{"compound": "m-hafnium oxide", "system": "Lu_Hf–In_Hf pair, charge -1, spin 1/2, about C1 symmetry, nucleus: O with 2 Hf at 2.00 to 2.09 Å and 1 Lu at 2.15 Å, 2.83 Å from the atom with the most spin", "method": "r²SCAN on HSE06 geometries", "remark": "this charge is never the stable one", "¹⁷O quadrupolar coupling constant CQ [MHz]": 1.13, "atomic spin population (Voronoi partitioning) [electrons]": 0.034}
{"compound": "monoclinic ZrO2", "space_group": "P21/c", "system": "Ru on Zr's site, charge +1, spin 3/2, about C1 symmetry, nucleus: O with 1 Ru at 1.87 Å and 2 Zr at 2.15 to 2.23 Å, 1.87 Å from the atom with the most spin", "method": "r²SCAN on HSE06 geometries", "¹⁷O quadrupolar coupling constant CQ [MHz]": -4.31, "atomic spin population (Voronoi partitioning) [electrons]": 0.215}